[r²SCAN] N occupying the oxygen site in amorphous 2:1:2 In-Ga-Zn oxide, O site originally coordinated by Zn (1.97 Å) and two In (2.04 and 2.09 Å) (remark: a learned potential made the glass; not checked against measurements, and a related check on crystals missed; the RPA puts such levels lower in energy; one site in one model; in a larger cell the conduction band may take its electrons): transition level below conduction band (+1/-1) = 0.22 eV
[r²SCAN+rVV10] HfO2 in non-crystalline form, one Ne atom, at the migration bottleneck of one glass model, centred 1.31 Å from the nearest atom before gas insertion, tightest contact 2.22 Å from guest Ne to host O (remark: not checked against measurements; a learned potential made the glass; bonds of the glass change; the gas only turns or shifts at the saddle; a lower path may be missing): barrier to permeation (highest point of the easiest path through the glass, relative to the free gas) = 2.94 eV, barrier to diffusion (highest point of the easiest path through the glass, relative to the lowest site) = 1.97 eV, zero-point correction to the barrier to permeation = 0.04 eV
[rev-vdW-DF2 on r²SCAN+rVV10 geometries] Nb2O5 in non-crystalline form, one Ne atom, most favorable site in one cell, center to nearest glass atom 2.61 Å before insertion, shortest contact after insertion 2.67 Å for Ne–O (remark: not checked against measurements; a learned potential made the glass): solution energy (from the free gas, negative if bound) = 0.02 eV
[r²SCAN on r²SCAN+rVV10 geometries] (101) surface of α-cristobalite SiO2 with a single-silanol density of 4.9 nm⁻², C atom (in C4H12N2Si; bonded to 3 H and N; one of 3 alike) of the adsorbed product of the step O-SiH(NMe2)2* + H → O-SiH(NMe2)(NMeCH2)* + H2 (earlier: SiH(NMe2)3 binds at O-H and loses NMe2 as HNMe2), surface concentration Γ = 0.61 nm⁻² (remark: the product may have lower forms): Bader charge of C (ground state) = 0.38 e, Bader charge of C (with the core hole, counting its charge) = -0.74 e, adsorbate's gain of Bader electrons with the core hole (which overstates the charge transfer) = 0.07, range of the initial-state C 1s shifts over the like atoms (highest less lowest) = 0.37 eV
[HISS] interstitial O2 molecule in amorphous In-Ga-Zn oxide (In:Ga:Zn = 2:1:3), Fermi level at the bottom of the conduction band, with O2 gas as the reference state (remark: a learned potential made the glass; not checked against measurements, and a related check on crystals missed; without dispersion): standard deviation over sites beside voids of the formation energy (charge 0) = 0.57 eV, standard deviation over sites beside voids of the formation energy (charge -1) = 0.40 eV, standard deviation over sites beside voids of the formation energy (charge -2) = 0.37 eV
[transition-state theory on optB88-vdW//r²SCAN+rVV10] bare Mo(110) slab, reaction HfCl4 → HfCl3* + Cl* at a full inhibitor layer of pyridine (bound by pyridine → C5H4N* + ½ H2; 4.6 per nm²), 1.54 nm² periodic slab, gas held at 10 Pa (remark: not checked against measurements; with estimated vibrations): Arrhenius activation energy of the reaction from the adsorbed state (250 °C) = 1.33 eV, log10 of the rate constant of the reaction from the adsorbed state in s⁻¹ (250 °C) = 0.3, log10 of the forward rate per site in s⁻¹, ignoring the reverse reaction (250 °C) = -9.1
[PBEsol ΔSCF on r²SCAN+rVV10 geometries] (0001) face of ruthenium with 25% of its hcp hollows filled by oxygen in a 2×2 superstructure, surface Ru atom (bonded to H and 9 Ru, and to Se of the adsorbate; 1.1 Å below the adsorbate-free surface's top heavy atom) beside reacted H2Se (split into HSe (on Ru) and H (on Ru)), surface concentration Γ = 0.99 nm⁻² (remark: its lab check passed, but had no case like this; other products may be lower): core-level Ru 3d5/2 binding energy (from the Fermi level, calibrated to one measured line) = 279.68 eV, core-level Ru 3d5/2 binding-energy shift (relative to the substrate's own line) = -0.32 eV
[rev-vdW-DF2] CHC(O)CCO/Ir(211): shortest bond from adsorbate C to surface Ir = 2.05 Å, C-H bond length within the adsorbate = 1.10 Å, longest C-C bond length within the adsorbate = 1.52 Å, longest C-O bond length within the adsorbate = 1.22 Å